Calculated properties

compound & system & functional & remark & core-level Rh 3d5/2 binding energy (from the Fermi level, calibrated to one measured line) [eV] & core-level Rh 3d5/2 binding-energy shift (relative to the substrate's own line) [eV] \\
\hline
adsorbate-free Rh (111) facet & surface Rh atom (bonded to 9 Rh, and to N and Si of the adsorbate; 0.1 Å above the adsorbate-free surface's top heavy atom) beside reacted SiMe3(NHSiMe3) (split into C4H13NSi2 (on Rh) and 2 × CH3 (on Rh)), areal coverage of 1.01 per square nanometer & RPBE ΔSCF on r2SCAN+rVV10 geometries & its lab check passed, but had no case like this; other products may be lower & 307.09 & -0.13 \\